First-principles data

[r2SCAN] Ru (space group P63/mmc), in hydrostatic tension: distance between the Ru-Ru neighbours that the load stretches most (at 0% mean linear strain) = 2.704 Å, distance between the Ru-Ru neighbours that the load stretches most (at 0.8% mean linear strain) = 2.727 Å, distance between the Ru-Ru neighbours that the load stretches most (at 2% mean linear strain) = 2.761 Å, distance between the Ru-Ru neighbours that the load stretches most (at 4% mean linear strain) = 2.819 Å, distance between the Ru-Ru neighbours that the load stretches most (at 6% mean linear strain) = 2.877 Å, distance between the Ru-Ru neighbours that the load stretches most (at 8% mean linear strain) = 2.936 Å